DFT results

Ti3Nb in Amm2, No. 38 by rev-vdW-DF2 (remark: doubtful: it relaxed to a cell whose proportions differ from the given one's by over 8%) → density of states within about 0.2 eV of the Fermi level 1.739 states/eV per atom, mean Fermi velocity 2.488 10⁵ m/s, energy relative to the Pm-3m structure -43.54 meV/atom
Sr2CuSbO6 in Fm-3m by DFT-PBEsol → magnetic moment 0.02 μB/atom
ordered Sc0.6In0.2Al0.2N in C2/c, No. 15 by PET-OMat-S (machine-learned potential) → volume 11.2 Å³/atom
Cu2AsBr in P3m1, No. 156, under uniaxial strain of -1.5% in the [11-20] direction by DFT-PBE → density of states within about 0.2 eV of the Fermi level 0.376 states/eV per atom, mean Fermi velocity 4.820 10⁵ m/s, energy relative to the unstrained cell 0.266 meV/atom, uniaxial stress, positive in tension -0.285 GPa